Calculated properties

cubic Ta-Zn compound TaZn7 (space group Fm-3m) (+1.5% [111] uniaxial strain) was studied in WC, where its density of electronic states g(E) within roughly 0.2 eV on either side of the Fermi level equals 0.295 states/eV per atom. monoclinic InHfTi2N4 (indium hafnium titanium nitride) (space group P2/m) was studied in r2SCAN meta-GGA, where its density of electronic states g(E) within roughly 0.2 eV on either side of the Fermi level equals 0.469 states/eV per atom.